Computed values

crystal	space group	case	experiment	functional	remark	result
Mg2TiIn3S8	R-3m	neutral S vacancy (next to 3 In and 1 Mg), supercell of 28 atoms	-	HSEsol	doubtful	theoretical largest gap near E_F 1.453 eV
WC-type MoN	P-6m2	Na substituting for Mo, 1 in 27	-	DFT (r2SCAN)	-	lattice parameter a 2.865 Å; length of lattice vector c 2.837 Å; average bond length at the dopant site (6 nearest neighbors) 2.270 Å; relative change in volume per atom 0.114 %
In3Al2As5	C2/m	-	-	DFT (r2SCAN)	-	mean separation ⟨d⟩ between indium and its 6 closest neighbors 2.838 Å
SrAu2Zn2	I4/mmm	Zn-site Cd, 10% Cd-doped	-	r2SCAN+SOC	-	average DOS within approximately ±0.4 eV of the Fermi level 0.388 states/eV per atom
Ti4Co5Ag	P4/mmm	-	-	DFT (PBEsol)	-	K_0 186 GPa
MgZn2P2	P-3m1	-	-	hybrid DFT (HSE06)	-	E_form -0.47 eV per atom
La3NiAlS7	P6_3	-	-	vdW-DF2	not the ground state	maximum spin magnetic moment on a single atom 1.211 Bohr magnetons
FeRh4Si2(0001)	R-3m	film 13.3 angstroms in thickness	-	PBEsol+DMFT	-	largest long-lived d-shell local moment in the paramagnetic state 2.842 Bohr magnetons; largest equal-time local magnetic moment of any d shell 2.999 Bohr magnetons
LaNi2In	R-3m	(11-20) surface, 11.1 Å film	-	BLYP	doubtful: it includes the strain energy of another functional's geometry	surface formation energy 0.90 J/m^2
ε-FeSi-type nickel monosilicide	-	Ni-site Li, 1 out of 16	-	hybrid DFT (HSE06)	-	energy of substitution 1.27 eV
NbMoPt4	Pmmm	-	-	r2SCAN-L	-	average DOS within approximately ±0.4 eV of the Fermi level 0.620 states/eV per atom
Cu4Mg2SiGeSe3S5	Cm	-	-	DFT (PBEsol)	-	atomic volume 19.9 Å3/atom
NaTiAlTaO6	R3	-	-	WC	-	maximum spin magnetic moment on a single atom 0.419 Bohr magnetons
Pd3Te2(010)	Ibam	film 16.4 angstroms in thickness	-	PET-OMat-S (machine-learned potential)	-	surface formation energy 0.27 J/m^2
GdNbO4 (gadolinium niobate)	P2/c	-	-	DFT (PBEsol)	-	mean separation ⟨d⟩ between niobium and its 6 closest neighbors 2.024 Å
Ga2Al5P4Sb3	R3m	Al-site Sn (site 1 of 5), 20% Sn-doped	-	hybrid DFT (HSE06)	-	theoretical highest occupied to lowest unoccupied eigenvalue gap 0.000 eV
Cu5Al11	P4mm	Al-site Cd (site 7 of 7), 4.55% Cd-doped	-	DFT (r2SCAN)	-	lattice parameter a 3.887 Å; length of lattice vector c 15.37 Å; average bond length at the dopant site (12 nearest neighbors) 2.799 Å; relative change in volume per atom 1.026 %
MoPd5	P-62m	(10-10) surface, 8.3 Å film	-	DFT (PBEsol)	-	average DOS within approximately ±0.2 eV of the Fermi level 1.051 states/eV per atom
GeSe2	Fdd2	-	GeSe2 (phase not stated): formation enthalpy -93.2 kJ/mol (298.15 K)	DFT (r2SCAN)	doubtful: it includes the strain energy of another functional's geometry	E_form -0.30 eV per atom
Lu2O2S (lutetium oxysulfide)	P-3m1	neutral S vacancy, 30-atom host supercell, chemical potentials taken from the elemental phases	-	DFT (r2SCAN)	-	defect formation enthalpy ΔH_f 5.09 eV
MoSi2-type Au2Al(101)	I4/mmm	film 9.3 angstroms in thickness	bulk Au2Al (phase not stated): band gap 0 eV (metallic, no gap)	vdW-DF	-	theoretical band-gap energy 0.00 eV
Mg2CdZn2S5	I-4m2	-	-	hybrid DFT (HSE06)	-	theoretical band-gap energy 3.36 eV
TiIr5	Cmmm	neutral Ir vacancy (site 3 of 3), supercell of 36 atoms	-	DFT (PBEsol)	-	average DOS within approximately ±0.4 eV of the Fermi level 0.826 states/eV per atom
NpOI	P4/nmm	-	-	r2SCAN+D3(BJ)	-	magnetization M 1.33 μB per atom